Simulation summary

- rhombohedral potassium tetracyanocuprate(I) (#161): r2SCAN+rVV10 net magnetization 0.0 μ_B/atom
- chalcopyrite ZnSiAs2 (I-42d): HSE06, on the structure from r2SCAN+rVV10, of the electrons alone, at long wavelengths refractive index n (HSE06) 3.196, birefringence Δn calculated with HSE06 0.025; vs expt.: refractive index 3.19 (chalcopyrite, at 10600 nm)
- orthorhombic Hf2ZrIrN (#63): the bands' velocities (r2SCAN, with PBEsol's spin-orbit correction) bare plasma frequency from the r2SCAN functional, after any correction for spin-orbit effects 3.06 eV
- rhombohedral NiGeO3 (#161): r2SCAN+U mean atomic volume 9 Å³/atom
- orthorhombic WMoB (#69): r2SCAN, with independent particles 193 nm k value of the film 2.64, film n at 193 nm 2.12, thickness giving an optical density (OD) of 3 at a wavelength of 193 nm 40 nm
- tetragonal Ag2HgSiS4 (#121): ensemble Monte Carlo (on r2SCAN's valleys corrected by HSE06) (v_peak − v_d(2E_peak))/v_peak for electrons 17 %, electron v_d,max 1.50 10⁷ cm/s, field required for 90% of maximum electron velocity 50 kV/cm, electron drift mobility in the field direction from Monte Carlo simulation 310 cm2/V·s, ensemble-averaged electron energy at a field strength of 100 kV/cm 0.444 eV, average electron velocity over the first 50 nm at 100 kV/cm 1.99 10⁷ cm/s
- Sc3AgGa2 (P-3m1): r2SCAN meta-GGA rigidity modulus 35 GPa, Young's modulus 92 GPa
- tetragonal K5CoO2Se (#123): HSE06 hybrid DFT theoretical minimum direct energy gap 2.31 eV
- orthorhombic CaScO(BO3) (#62): HSE06 hybrid DFT theoretical energy band gap 6.2 eV
- AlB2-type tantalum diboride (#191): r2SCAN, with independent particles 365 nm k value of the film 2.21, film n at 365 nm 1.37
- Ca3N (P63/mcm): r2SCAN+rVV10, for the best-conducting or the mean polarisation energy of the lowest-lying plasmon mode for the most conducting or the mean polarization 2.12 eV
- monoclinic Ca2AlTaO6 (#14), (010)-oriented surface: r2SCAN meta-GGA surface energy γ 1.6 J/m²